Simulation summary

stack of HfO2 (monoclinic, (010) orientation) between TiN(001) electrodes with its oxygen content raised by 3.7 atoms/nm², added Mg atom (bonded to 5 O at 1.96 to 2.17 Å; 3.2 Å into the monoclinic HfO2(010) from the electrode's outer plane) at Mg on Hf's site (3.2 Å into the monoclinic HfO2(010) from the electrode's outer plane) in a stack by PBEsol ΔSCF on r²SCAN geometries (remark: atoms' shifts narrowly missed their lab check; one small model of the interface; the oxide's binding energies are probably too high) -> magnesium 2p photoelectron binding energy Eb below the Fermi level, calibrated to one experimental reference line 49.66 eV
clean (110) facet of Mo, reaction MoO2Cl2 → MoOCl2* + O* at a full inhibitor layer of butanal (bound by butanal → C4H7O* + ½ H2; 5.9 per nm²), 1.54 nm² cell, gas at 10 Pa by transition-state theory on r²SCAN+rVV10 (remark: not checked against measurements; from a constrained structure, not a true saddle; the adsorbed precursor is ionized, so this holds only at about one per cell; the rate leaves out the wait in a deeper state, so may be far too fast; the top may be a constrained point on the way into the layer; with estimated vibrations) -> log10 of the prefactor of the reaction from the adsorbed state in s⁻¹ at 400 °C 11.8, log10 of the surface reaction rate constant relative to the adsorbed state, k in s⁻¹, T = 400 °C 2.6
diamond cubic silicon, C–C defect pair (C_Si–C_i), charge -1, spin 1/2, about C2v symmetry, nucleus: Si with 1 C at 1.89 Å and 3 Si at 2.35 to 2.42 Å, 1.89 Å from the atom with the most spin, mean of 2 alike by DD-PBE0 on HSE06 geometries -> site spin magnetisation (Voronoi-cell integration) 0.012 electrons
lutetium monosilicide in #63, Lu vacancy defect (v_Lu) by PBEsol + transition-state theory with r²SCAN vibrations (remark: the same calculation in r2SCAN missed its lab check on diffusion in compounds) -> base-10 logarithm of the c-axis defect diffusivity in cm²/s at 300 °C -21.5
dissociative (e,2e) ionization of gas-phase TiF(NH2) to NH2⁺ and neutral TiF by B2GP-PLYP-D3(BJ)//ωB97X-D3(BJ) (remark: not checked against measurements) -> 0 K thermochemical threshold energy 15.13 eV
In-Ga-O in the amorphous phase (In:Ga at. ratio 1:1), O atom (bonded to 2 In and 1 Ga at 1.86 to 2.24 Å), defect-free, quenched sample 3 by r²SCAN with semicore states (remark: such values missed their lab check; a learned potential made the glass) -> ¹⁷O C_Q 5.62 MHz
cubic boron nitride, Si–vacancy pair moving on the B sublattice, path: the lowest for long-range travel, charge -2 by r²SCAN (remark: not checked against measurements) -> lowest eigenvalue of the saddle-point elastic dipole tensor relative to the orientation-averaged ground state (positive for lattice expansion) -4.5 eV, intermediate principal component of the activation elastic dipole, saddle point minus orientation-averaged ground state (positive if it expands the crystal) -3.3 eV, maximum eigenvalue of the elastic dipole difference P_saddle − ⟨Pgs⟩, with ⟨ ⟩ the average over orientations (positive = expansive) 14.4 eV
the gas-phase addition VOCl3 + SiH4 → V(SiH3)(OH)Cl3 by PBE0-D3(BJ)//ωB97X-D3(BJ) (remark: not checked against measurements) -> H(TS) − H(separated reactants) at 298 K on the singlet (S = 0) surface 151.5 kJ mol⁻¹
loss of one Br atom from adsorbed SiBr3 to the surface, forming SiBr2* and Br*, on Si-terminated NbSi2(10-12) by harmonic transition-state theory on r²SCAN+rVV10//rev-vdW-DF2 (remark: the same calculation in rev-vdW-DF2 missed its lab check on barriers; no saddle was found on the path) -> log10 of the forward rate coefficient in s⁻¹ at 200 °C 11.9, log10 of the forward rate coefficient in s⁻¹ at 300 °C 12.2, log10 of the forward rate coefficient in s⁻¹ at 400 °C 12.4, log10 of the reverse rate constant in s⁻¹ at 300 °C, per site at unit coverages 7.4
clean (0001) facet of Co, reaction Ru(tmm)(CO)3 → C7H5O3Ru* + H* (by C-H scission; Ru(tmm)(CO)3 = tricarbonyl(trimethylenemethane)ruthenium) at a full inhibitor layer of ethanol (bound by EtOH → C2H5O* + ½ H2; 5.4 per nm²), less one molecule per cell,, 1.47 nm² cell, gas at 10 Pa by transition-state theory on r²SCAN+rVV10 (remark: not checked against measurements; assumes that the H is carried off; from a constrained structure, not a true saddle; the inhibitors move aside, over an unknown barrier; the reference layer relaxed to a lower form; the top may be a constrained point on the way into the layer; with estimated vibrations) -> log10(r_net / s⁻¹) per site at 150 °C, competing reactions neglected -7.9, log10(r_net / s⁻¹) per site at 250 °C, competing reactions neglected -6.8, log10(r_net / s⁻¹) per site at 350 °C, competing reactions neglected -6.0
cyclo[CH2CH2CH2CH2CH2] adsorbed on Mo/N-terminated β-Mo2N(001) by rev-vdW-DF2 (remark: this method missed its lab check on binding energies) -> ΔG_ads (harmonic approximation, 200 °C, 10 Pa) 0.52 eV, ΔG_ads (harmonic approximation, 300 °C, 10 Pa) 0.77 eV, ΔG_ads (harmonic approximation, 400 °C, 10 Pa) 1.00 eV
gas-phase dissociation MoCp2(OH)⁺ → MoCp(OH)⁺ + Cp by ωB97M-V//ωB97X-D3(BJ) (remark: not checked against measurements) -> 0 K dissociation energy 3.78 eV